DFT results

Formula & Symmetry & Case & Method & Remark & Formation energy [eV] \\
\hline
Pd2Te3 & R-3m & neutral Te-on-Pd antisite, 35-atom cell, Te-rich & rVV10 & doubtful: it includes the strain energy of another functional's geometry & 0.7 \\
ordered Ga$_{3.5}$Al$_{0.5}$N$_3$P & Pm & $\mathrm{V_{P}}^{0}$ (next to 4 Ga), 32-site supercell, all Δμ = 0 relative to the elemental phases & HSE06 hybrid DFT & doubtful: it includes the strain energy of another functional's geometry & 1.6 \\
VCuAl & I4mm & $\mathrm{H_{i}}^{0}$, 27-site supercell, all Δμ = 0 relative to the elemental phases & HSE06 hybrid DFT & doubtful: it includes the strain energy of another functional's geometry & -0.1 \\
MnFe2Rh9 & P4/mmm & neutral Rh vacancy (site 1 of 4), 48-atom cell, from the pure elements & PET-OMat-S (machine-learned potential) & not the ground state & 1.9 \\
ordered Mg$_{0.5}$Zn$_{1.5}$SnO$_4$ & Imm2 & $\mathrm{V_{O}}^{0}$ (next to 1 Sn and 3 Zn), 28-site supercell, all Δμ = 0 relative to the elemental phases & MACE-MPA-0 (machine-learned potential) & - & 4.3 \\
RbLiTeCl$_6$ & P312 & $\mathrm{Rb_{i}}^{0}$, 27-site supercell, all Δμ = 0 relative to the elemental phases & r²SCAN+D4 & - & -1.6 \\
demicheleite-(I) (BiSI) & Pnma & neutral S interstitial, 24-atom cell, from the pure elements & r²SCAN+D3(BJ) & - & 1.3 \\
La$_3$Pd$_2$CuIn$_3$ & P31m & $\mathrm{V_{In}}^{0}$, 27-site supercell, all Δμ = 0 relative to the elemental phases & AM05 & doubtful: it includes the strain energy of another functional's geometry & 2.1 \\
Rb2Cd2SSe2 & C2/m & neutral Cd vacancy, 28-atom cell, from the pure elements & PET-OMat-S+D3(BJ) (machine-learned potential) & - & 3.0 \\
Hf3P & Cmcm & neutral Hf vacancy (10-fold site), 24-atom cell, Hf-rich & r²SCAN+SOC & doubtful: it includes the strain energy of another functional's geometry & 3.0 \\
Mo$_3$Si$_4$ & I4/mmm & $\mathrm{V_{Mo}}^{0}$ (14-fold site), 35-atom supercell, Si-rich conditions & DFT (PBEsol) & - & 2.2 \\
In$_2$Al$_5$As$_5$Sb$_2$ & Cm & $\mathrm{V_{Sb}}^{0}$ (site 2 of 2), 42-site supercell, all Δμ = 0 relative to the elemental phases & AM05 & doubtful: it includes the strain energy of another functional's geometry & 2.9 \\
Li2In2STe3 & C2 & neutral S-on-Te antisite (site 1 of 2), 32-atom cell, from the pure elements & r2SCAN meta-GGA & - & -0.5 \\
ordered In$_{0.5}$Ga$_{0.5}$As$_{0.5}$Sb$_{0.5}$ & P1 & $\mathrm{As_{In}}^{0}$ (site 2 of 2), 32-site supercell, all Δμ = 0 relative to the elemental phases & PET-OMat-S (machine-learned potential) & - & 1.0 \\
ZnAl$_2$SnO$_6$ & R3 & $\mathrm{Zn_{Al}}^{0}$ (site 2 of 2), 40-site supercell, all Δμ = 0 relative to the elemental phases & r2SCAN meta-GGA & - & 6.3 \\
CaNbSi2O7 & C2 & neutral F interstitial, 33-atom cell, from the pure elements & DFT (PBEsol) & - & -3.7 \\
La$_5$Ir$_2$O$_{12}$ & C2/m & $\mathrm{V_{O}}^{0}$ (site 1 of 4), 38-site supercell, all Δμ = 0 relative to the elemental phases & r2SCAN meta-GGA & - & 3.3 \\
ordered Sn$_{0.125}$Ge$_{0.125}$Si$_{0.75}$ & P3m1 & $\mathrm{V_{Ge}}^{0}$, 32-site supercell, all Δμ = 0 relative to the elemental phases & PET-OMat-S (machine-learned potential) & - & 3.4 \\
Cs$_4$CaF$_5$ & I4/m & $\mathrm{Ca_{i}}^{0}$, 30-site supercell, all Δμ = 0 relative to the elemental phases & DFT (PBEsol) & - & 2.2 \\
Cs2PtCl2Br2 & Pmm2 & neutral Cl vacancy, 28-atom cell, from the pure elements & r²SCAN+D3(BJ)-ATM & - & 3.1 \\
Ag$_{15}$In$_4$Bi & P4/mmm & $\mathrm{V_{In}}^{0}$ (site 1 of 2), 40-site supercell, all Δμ = 0 relative to the elemental phases & PET-MAD-S 1.6 (machine-learned potential) & - & 1.1 \\
Zr3TiNb3N8 & R-3m & neutral Zr vacancy, 30-atom cell, from the pure elements & r2SCAN meta-GGA & - & 3.5 \\
HfCu$_4$Al & F$\bar{4}$3m & $\mathrm{Hf_{Cu}}^{0}$, 48-site supercell, all Δμ = 0 relative to the elemental phases & r²SCAN+SOC & doubtful: it includes the strain energy of another functional's geometry & 1.8 \\
Ca$_2$Pt$_3$PdSi$_4$ & C222 & $\mathrm{V_{Pt}}^{0}$ (5-fold site), 30-site supercell, all Δμ = 0 relative to the elemental phases & optB88-vdW & doubtful: it includes the strain energy of another functional's geometry & 2.9 \\